Computed values

When an O atom (bonded to 3 In and 1 Zn; 3.20 Å from the defect) at an O vacancy (charge +2; the missing O was bonded to 1 In, 1 Ga and 1 Zn; nearest metals In at 1.7 Å, Zn at 2.1 Å, Zn at 3.0 Å, Ga at 3.1 Å and Ga at 3.4 Å) in amorphous form of InGaZnO4 is calculated with DFT-r2SCAN (remark: not checked against measurements; a learned potential made the glass; includes a lasting rearrangement of the glass; without the cell's charged background, about 0.2 eV higher per unit of positive charge; with the core hole its sign may differ), the initial-state O 1s binding-energy shift (relative to its element's mean in the defect-free film) is 0.14 eV and the initial-state O 1s binding-energy shift (relative to the same atom without the defect) is -0.13 eV.